Simulation summary

DFT-r2SCAN gives an O atom (bonded to 1 In and 2 Ga; 3.34 Å from the defect) at interstitial H (charge +1; as a hydroxyl; nearest metals Ga at 2.5 Å, Ga at 2.6 Å, Zn at 2.6 Å, In at 2.7 Å and Ga at 2.9 Å) in low-density a-InGaZnO<sub>4</sub> (ρ = 5.24 g/cm³) (remark: not checked against measurements; a learned potential made the glass; without the cell's charged background, about 0.2 eV higher per unit of positive charge; with the core hole its sign may differ) an initial-state O 1s binding-energy shift (relative to its element's mean in the defect-free film) of 0.28 eV and an initial-state O 1s binding-energy shift (relative to the same atom without the defect) of 0.31 eV.